{"formula": "BiPTe2IBr", "sg": "No. 6", "xc": "LDA", "remark": "doubtful: it includes the strain energy of another functional's geometry", "mixing enthalpy with respect to Pm BiPTe2I2 and Pm BiPTe2Br2 [meV per atom]": 4.314}